Relaxed structures from a DFT study of the gas-phase oxidative addition Ir(EtCp) + HBr → IrH(EtCp)Br

They can include metastable forms and fragments. Learned potentials proposed many of the starting structures.

A free molecule (1 Br, 7 C, 10 H and 1 Ir atoms, singlet), relaxed in ωB97X-D3(BJ):
19
pbc="F F F"
Ir -0.989 0.915 -0.851
Br -3.226 0.137 -1.196
C 0.082 -2.427 0.052
H -0.752 -2.239 -0.641
H -0.334 -2.498 1.069
H 0.525 -3.404 -0.194
C 1.134 -1.323 -0.051
H 1.587 -1.32 -1.055
H 1.955 -1.511 0.664
C 0.601 0.055 0.221
C -0.369 0.415 1.253
H -0.901 -0.285 1.895
C -0.595 1.792 1.166
H -1.332 2.36 1.734
C 0.256 2.334 0.112
H 0.313 3.382 -0.178
C 1.064 1.274 -0.397
H 1.834 1.349 -1.162
H -0.855 0.995 -2.443

The reactants' complex (1 Br, 7 C, 10 H and 1 Ir atoms, triplet), relaxed in ωB97X-D3(BJ):
19
pbc="F F F"
Ir 0.901 -1.187 -0.432
C -0.704 2.062 -1.27
H -0.058 2.701 -0.648
H -0.056 1.526 -1.982
H -1.378 2.723 -1.838
C -1.495 1.07 -0.42
H -2.164 0.477 -1.064
H -2.149 1.62 0.281
C -0.639 0.12 0.374
C -0.959 -1.259 0.668
H -1.848 -1.786 0.323
C 0.032 -1.772 1.574
H 0.059 -2.775 1.997
C 0.971 -0.726 1.821
H 1.854 -0.803 2.455
C 0.56 0.44 1.102
H 1.061 1.406 1.115
Br 3.104 -1.764 -1.335
H 2.908 -2.073 -2.721
